Computed values

Au3InLa2 in Fmmm, No. 69 was studied in r2SCAN, where its mean atoms-in-molecules (AIM) charge on La equals 1.57 e, its mean atoms-in-molecules (AIM) charge on Au equals -1.01 e and its mean atoms-in-molecules (AIM) charge on In equals -0.11 e. Within r2SCAN+rVV10, C16H20N2O in C2, No. 5 is found to have a mean atoms-in-molecules (AIM) charge on C of 0.14 e, a mean atoms-in-molecules (AIM) charge on H of 0.08 e, a mean atoms-in-molecules (AIM) charge on O of -1.28 e and a mean atoms-in-molecules (AIM) charge on N of -1.32 e. Within r2SCAN, BiCa2Na3O6 in Fddd, No. 70 is found to have a mean atoms-in-molecules (AIM) charge on Na of 0.86 e, a mean atoms-in-molecules (AIM) charge on Ca of 1.56 e, a mean atoms-in-molecules (AIM) charge on Bi of 2.46 e and a mean atoms-in-molecules (AIM) charge on O of -1.36 e. LaOF in F-43m was studied in r2SCAN, where its mean atoms-in-molecules (AIM) charge on La equals 2.22 e, its mean atoms-in-molecules (AIM) charge on O equals -1.39 e and its mean atoms-in-molecules (AIM) charge on F equals -0.83 e. Within r2SCAN, Y5BiP6 in C2/m is found to have a mean atoms-in-molecules (AIM) charge on Y of 1.87 e, a mean atoms-in-molecules (AIM) charge on Bi of 1.03 e and a mean atoms-in-molecules (AIM) charge on P of -1.73 e. Within r2SCAN+rVV10, C22H20CuN4O6 in P-1, No. 2 is found to have a mean atoms-in-molecules (AIM) charge on N of -0.98 e, a mean atoms-in-molecules (AIM) charge on H of 0.08 e, a mean atoms-in-molecules (AIM) charge on Cu of 1.15 e, a mean atoms-in-molecules (AIM) charge on C of 0.35 e and a mean atoms-in-molecules (AIM) charge on O of -1.10 e. CsH2Pd in Cmcm, No. 63 was studied in r2SCAN, where its mean atoms-in-molecules (AIM) charge on Cs equals 0.77 e, its mean atoms-in-molecules (AIM) charge on Pd equals -0.15 e and its mean atoms-in-molecules (AIM) charge on H equals -0.31 e. Within r2SCAN+rVV10, C40H24F4N2O8Rh2 in P-1, No. 2 is found to have a mean atoms-in-molecules (AIM) charge on N of -1.24 e, a mean atoms-in-molecules (AIM) charge on H of 0.09 e, a mean atoms-in-molecules (AIM) charge on Rh of 1.10 e, a mean atoms-in-molecules (AIM) charge on C of 0.26 e, a mean atoms-in-molecules (AIM) charge on O of -1.17 e and a mean atoms-in-molecules (AIM) charge on F of -0.69 e. Within r2SCAN, CaY2Zn9 in R-3m, No. 166 is found to have a mean atoms-in-molecules (AIM) charge on Ca of 1.36 e, a mean atoms-in-molecules (AIM) charge on Y of 1.51 e and a mean atoms-in-molecules (AIM) charge on Zn of -0.49 e. TbCo3B2 in P6/mmm was studied in r2SCAN, where its mean atoms-in-molecules (AIM) charge on Tb equals 1.48 e, its mean atoms-in-molecules (AIM) charge on Co equals -0.17 e and its mean atoms-in-molecules (AIM) charge on B equals -0.49 e. CuPt4 in R-3m, No. 166 was studied in r2SCAN, where its mean atoms-in-molecules (AIM) charge on Pt equals -0.09 e and its mean atoms-in-molecules (AIM) charge on Cu equals 0.37 e. Mg3Ag2 in I4/mmm was studied in r2SCAN, where its mean atoms-in-molecules (AIM) charge on Mg equals 1.38 e and its mean atoms-in-molecules (AIM) charge on Ag equals -2.07 e. Within r2SCAN+rVV10, C6H2Br2N2O in P212121 is found to have a mean atoms-in-molecules (AIM) charge on C of 0.19 e, a mean atoms-in-molecules (AIM) charge on H of 0.11 e, a mean atoms-in-molecules (AIM) charge on O of -0.35 e, a mean atoms-in-molecules (AIM) charge on N of -0.51 e and a mean atoms-in-molecules (AIM) charge on Br of 0.02 e. Cu4ScZn in F-43m, No. 216 was studied in r2SCAN, where its mean atoms-in-molecules (AIM) charge on Sc equals 1.60 e, its mean atoms-in-molecules (AIM) charge on Cu equals -0.39 e and its mean atoms-in-molecules (AIM) charge on Zn equals -0.04 e. Within r2SCAN, B6MoZr2 in P6/mmm, No. 191 is found to have a mean atoms-in-molecules (AIM) charge on Zr of 1.66 e, a mean atoms-in-molecules (AIM) charge on Mo of 0.92 e and a mean atoms-in-molecules (AIM) charge on B of -0.70 e. Within r2SCAN, AlPtSr in P4/nmm, No. 129 is found to have a mean atoms-in-molecules (AIM) charge on Sr of 1.31 e, a mean atoms-in-molecules (AIM) charge on Pt of -3.10 e and a mean atoms-in-molecules (AIM) charge on Al of 1.79 e.